Simulation summary

## AlMn$_4$Zr [F$\bar{4}$3m, #216]
r2SCAN meta-GGA results
interband imaginary permittivity ε″ at 0.5 eV: 77
interband imaginary permittivity ε″ at 0.75 eV: 58
interband imaginary permittivity ε″ at 1 eV: 47
interband imaginary permittivity ε″ at 1.25 eV: 41
interband imaginary permittivity ε″ at 1.5 eV: 40
interband imaginary permittivity ε″ at 2 eV: 27

## Pt$_{12}$Sc$_3$Ti [P4/mmm, #123]
r2SCAN meta-GGA results
interband imaginary permittivity ε″ at 0.5 eV: 21
interband imaginary permittivity ε″ at 0.75 eV: 24
interband imaginary permittivity ε″ at 1 eV: 23
interband imaginary permittivity ε″ at 1.25 eV: 27
interband imaginary permittivity ε″ at 1.5 eV: 31
interband imaginary permittivity ε″ at 2 eV: 32

## B$_6$Ta$_2$V [P6/mmm, #191]
r2SCAN meta-GGA results
interband imaginary permittivity ε″ at 0.5 eV: 101
interband imaginary permittivity ε″ at 0.75 eV: 70
interband imaginary permittivity ε″ at 1 eV: 37
interband imaginary permittivity ε″ at 1.25 eV: 28
interband imaginary permittivity ε″ at 1.5 eV: 22
interband imaginary permittivity ε″ at 2 eV: 17

## AsGeRh$_2$ [Pmn2$_1$, #31]
r2SCAN meta-GGA results
interband imaginary permittivity ε″ at 0.5 eV: 3.5
interband imaginary permittivity ε″ at 0.75 eV: 7.1
interband imaginary permittivity ε″ at 1 eV: 13
interband imaginary permittivity ε″ at 1.25 eV: 18
interband imaginary permittivity ε″ at 1.5 eV: 19
interband imaginary permittivity ε″ at 2 eV: 21

## CuRh$_3$Zr$_8$ [P4/mmm, #123]
r2SCAN meta-GGA results
interband imaginary permittivity ε″ at 3 eV: 15
interband imaginary permittivity ε″ at 5 eV: 11

## As$_3$GeRh$_4$Sr$_2$ [P$\bar{4}$m2, #115]
r2SCAN meta-GGA results
interband imaginary permittivity ε″ at 0.5 eV: 62
interband imaginary permittivity ε″ at 0.75 eV: 58
interband imaginary permittivity ε″ at 1 eV: 36
interband imaginary permittivity ε″ at 1.25 eV: 28
interband imaginary permittivity ε″ at 1.5 eV: 18
interband imaginary permittivity ε″ at 2 eV: 11

## InSbZn [Pnma, #62]
r²SCAN+rVV10 results
interband imaginary permittivity ε″ at 0.5 eV: 18
interband imaginary permittivity ε″ at 0.75 eV: 40
interband imaginary permittivity ε″ at 1 eV: 52
interband imaginary permittivity ε″ at 1.25 eV: 52
interband imaginary permittivity ε″ at 1.5 eV: 59
interband imaginary permittivity ε″ at 2 eV: 53

## Rh$_5$SiZn$_4$ [P4/mmm, #123]
r2SCAN meta-GGA results
interband imaginary permittivity ε″ at 3 eV: 12
interband imaginary permittivity ε″ at 5 eV: 4.9

## Fe$_2$VZn [Fm$\bar{3}$m, #225]
r2SCAN meta-GGA results
interband imaginary permittivity ε″ at 0.5 eV: 39
interband imaginary permittivity ε″ at 0.75 eV: 34
interband imaginary permittivity ε″ at 1 eV: 33
interband imaginary permittivity ε″ at 1.25 eV: 32
interband imaginary permittivity ε″ at 1.5 eV: 25
interband imaginary permittivity ε″ at 2 eV: 24

## Al$_8$Mo$_2$Si [C2/m, #12]
r2SCAN meta-GGA results
interband imaginary permittivity ε″ at 0.5 eV: 55
interband imaginary permittivity ε″ at 0.75 eV: 27
interband imaginary permittivity ε″ at 1 eV: 19
interband imaginary permittivity ε″ at 1.25 eV: 21
interband imaginary permittivity ε″ at 1.5 eV: 19
interband imaginary permittivity ε″ at 2 eV: 21

## Ba2Ga3Si [P-6m2]
r2SCAN meta-GGA results
interband imaginary permittivity ε″ at 3 eV: 10
interband imaginary permittivity ε″ at 5 eV: 8.5

## Ba$_2$GeSn$_3$Zn$_4$ [P$\bar{4}$m2, #115]
r2SCAN meta-GGA results
interband imaginary permittivity ε″ at 3 eV: 18
interband imaginary permittivity ε″ at 5 eV: 5.7

## Mo3Rh2Ir3 [Immm]
r2SCAN meta-GGA results
interband imaginary permittivity ε″ at 3 eV: 29
interband imaginary permittivity ε″ at 5 eV: 9.3

## CaMgAl [Amm2]
r2SCAN meta-GGA results
interband imaginary permittivity ε″ at 0.5 eV: 97
interband imaginary permittivity ε″ at 0.75 eV: 70
interband imaginary permittivity ε″ at 1 eV: 48
interband imaginary permittivity ε″ at 1.25 eV: 34
interband imaginary permittivity ε″ at 1.5 eV: 24
interband imaginary permittivity ε″ at 2 eV: 12

## PuZnPN [R-3m]
r2SCAN meta-GGA results
interband imaginary permittivity ε″ at 0.5 eV: 17
interband imaginary permittivity ε″ at 0.75 eV: 19
interband imaginary permittivity ε″ at 1 eV: 16
interband imaginary permittivity ε″ at 1.25 eV: 13
interband imaginary permittivity ε″ at 1.5 eV: 11
interband imaginary permittivity ε″ at 2 eV: 6.9

## CaGe$_2$Pt$_4$ [P4$_2$/mnm, #136]
r2SCAN meta-GGA results
interband imaginary permittivity ε″ at 3 eV: 11
interband imaginary permittivity ε″ at 5 eV: 6.0

## SnZr$_5$ [Cmmm, #65]
r2SCAN meta-GGA results
interband imaginary permittivity ε″ at 0.5 eV: 85
interband imaginary permittivity ε″ at 0.75 eV: 59
interband imaginary permittivity ε″ at 1 eV: 50
interband imaginary permittivity ε″ at 1.25 eV: 37
interband imaginary permittivity ε″ at 1.5 eV: 26
interband imaginary permittivity ε″ at 2 eV: 18

## Hf$_2$Ni$_2$Sn [P4$_2$/mnm, #136]
r2SCAN meta-GGA results
interband imaginary permittivity ε″ at 3 eV: 17
interband imaginary permittivity ε″ at 5 eV: 10

## Co$_3$Cr$_2$Ni$_3$ [Pmmm, #47]
r2SCAN meta-GGA results
interband imaginary permittivity ε″ at 3 eV: 20
interband imaginary permittivity ε″ at 5 eV: 5.9

## Ti2NbMn [P4/mmm]
r2SCAN meta-GGA results
interband imaginary permittivity ε″ at 0.5 eV: 26
interband imaginary permittivity ε″ at 0.75 eV: 55
interband imaginary permittivity ε″ at 1 eV: 42
interband imaginary permittivity ε″ at 1.25 eV: 37
interband imaginary permittivity ε″ at 1.5 eV: 35
interband imaginary permittivity ε″ at 2 eV: 27

## FeSi$_2$Zr$_6$ [P$\bar{6}$2m, #189]
r2SCAN meta-GGA results
interband imaginary permittivity ε″ at 3 eV: 14
interband imaginary permittivity ε″ at 5 eV: 9.9

## InNiRhZr [F$\bar{4}$3m, #216]
r2SCAN meta-GGA results
interband imaginary permittivity ε″ at 0.5 eV: 127
interband imaginary permittivity ε″ at 0.75 eV: 54
interband imaginary permittivity ε″ at 1 eV: 35
interband imaginary permittivity ε″ at 1.25 eV: 17
interband imaginary permittivity ε″ at 1.5 eV: 14
interband imaginary permittivity ε″ at 2 eV: 11

## Fe5Ga3 [Cmmm]
r2SCAN meta-GGA results
interband imaginary permittivity ε″ at 0.5 eV: 75
interband imaginary permittivity ε″ at 0.75 eV: 42
interband imaginary permittivity ε″ at 1 eV: 31
interband imaginary permittivity ε″ at 1.25 eV: 24
interband imaginary permittivity ε″ at 1.5 eV: 21
interband imaginary permittivity ε″ at 2 eV: 18

## TiPdAuIn [F-43m]
r2SCAN meta-GGA results
interband imaginary permittivity ε″ at 3 eV: 18
interband imaginary permittivity ε″ at 5 eV: 9.4

## V2W3Mo2 [C2/m]
r2SCAN meta-GGA results
interband imaginary permittivity ε″ at 3 eV: 22
interband imaginary permittivity ε″ at 5 eV: 20

## Al$_{11}$SiZr$_4$ [Pmmm, #47]
r2SCAN meta-GGA results
interband imaginary permittivity ε″ at 0.5 eV: 36
interband imaginary permittivity ε″ at 0.75 eV: 24
interband imaginary permittivity ε″ at 1 eV: 28
interband imaginary permittivity ε″ at 1.25 eV: 26
interband imaginary permittivity ε″ at 1.5 eV: 27
interband imaginary permittivity ε″ at 2 eV: 32

## AgAl$_4$Ge$_3$Sr$_2$ [P$\bar{4}$m2, #115]
r2SCAN meta-GGA results
interband imaginary permittivity ε″ at 3 eV: 19
interband imaginary permittivity ε″ at 5 eV: 6.0

## AcNiSn2 [Cmcm]
r2SCAN meta-GGA results
interband imaginary permittivity ε″ at 0.5 eV: 37
interband imaginary permittivity ε″ at 0.75 eV: 23
interband imaginary permittivity ε″ at 1 eV: 20
interband imaginary permittivity ε″ at 1.25 eV: 20
interband imaginary permittivity ε″ at 1.5 eV: 20
interband imaginary permittivity ε″ at 2 eV: 17

## MnSb$_2$Sr [P4/nmm, #129]
r²SCAN+rVV10 results
interband imaginary permittivity ε″ at 0.5 eV: 2.5
interband imaginary permittivity ε″ at 0.75 eV: 13
interband imaginary permittivity ε″ at 1 eV: 7.4
interband imaginary permittivity ε″ at 1.25 eV: 5.9
interband imaginary permittivity ε″ at 1.5 eV: 5.8
interband imaginary permittivity ε″ at 2 eV: 7.2

## ScYZn [P6$_3$/mmc, #194]
r2SCAN meta-GGA results
interband imaginary permittivity ε″ at 3 eV: 11
interband imaginary permittivity ε″ at 5 eV: 4.7

## LaNPRh [P4/nmm, #129]
r2SCAN meta-GGA results
interband imaginary permittivity ε″ at 3 eV: 8.1
interband imaginary permittivity ε″ at 5 eV: 7.5

## RhSiTa [Pnma, #62]
r2SCAN meta-GGA results
interband imaginary permittivity ε″ at 0.5 eV: 36
interband imaginary permittivity ε″ at 0.75 eV: 30
interband imaginary permittivity ε″ at 1 eV: 34
interband imaginary permittivity ε″ at 1.25 eV: 29
interband imaginary permittivity ε″ at 1.5 eV: 33
interband imaginary permittivity ε″ at 2 eV: 27